O6 Sn1 Sr2 Ti1 in P4mm, biaxially strained by +2.25% in the (001) plane, cell otherwise fixed; RPBE (remark: doubtful); mean electron mass: 0.73 electron masses
Ge1 O8 Si3 in C2, biaxially strained by -1% in the (001) plane; LAK; mean electron mass: 0.53 electron masses
Cd1 Sc2 Te4 in I-4; LDA; mean electron mass: 0.81 electron masses
W2Se3Te in P3m1; MS2; mean electron mass: 0.45 electron masses
Al3As2Sb in P3m1; LDA; mean electron mass: 0.19 electron masses
FeAsS (iron sulfarsenide) in P2_1/c, biaxially strained by -0.75% in the (001) plane; r2SCAN; mean electron mass: 2.29 electron masses
Ge1 O4 Si1 in C222_1, +2% [001] uniaxial strain; GLLB-SC; mean electron mass: 0.59 electron masses
Hf1 O8 Si1 Sn1 Ti1 in I-4m2, at a pressure of 12 GPa; PBEsol; mean electron mass: 1.97 electron masses
Hf2 O9 Pb3 Sn1 in P4/mmm; PBEsol (remark: doubtful); mean electron mass: 0.27 electron masses
Ag1 K5 S3 in P-62m; LDA; mean electron mass: 0.30 electron masses
Zn2HfSiO6 in R3; PBEsol; mean electron mass: 0.36 electron masses
Mo1 S1 Se3 W1 in P3m1, -1.5% [0001] uniaxial strain; GLLB-SC; mean electron mass: 0.71 electron masses
CsO in Immm; PBE; mean electron mass: 0.58 electron masses
K1 O4 Sc1 Si1 in P6_3, in the KAlSiO4 lattice; SCAN; mean electron mass: 0.59 electron masses
Ge1 O8 Zr3 in P-43m; PBEsol+U; mean electron mass: 2.06 electron masses
Cd1 Ge4 O10 Zn1 in Amm2, biaxially strained by -2.4% in the (001) plane, cell otherwise fixed; PBEsol; mean electron mass: 0.24 electron masses
Be1 S4 Zn3 in P3m1; PBEsol+D3(BJ); mean electron mass: 0.21 electron masses
O9 Pb3 Sn1 Ti2 in Cm, +1% [010] uniaxial strain; LDA+U (remark: doubtful: the cell may not be fully relaxed); mean electron mass: 0.43 electron masses
Mg3 O5 Zn2 in R-3m, +3% [0001] uniaxial strain, lateral dimensions fixed; LDA; mean electron mass: 0.27 electron masses
Pb2Cd3S4Se in Imm2, on the lattice of Pb2Zn3S4Se; PBE; mean electron mass: 1.32 electron masses
Cl6 Cs3 Sc1 in Fm-3m; PBEsol (remark: doubtful); mean electron mass: 1.90 electron masses
CsScMo2O8 (cesium scandium double molybdate) in P-3m1, +0.5% [1-100] uniaxial strain; PBE; mean electron mass: 1.18 electron masses
Ag1 Br4 Sc1 in P2/m; LDA (remark: doubtful); mean electron mass: 1.43 electron masses
O8 Si3 Sn1 in P3, biaxially strained by -3% in the (0001) plane; PBEsol; mean electron mass: 0.73 electron masses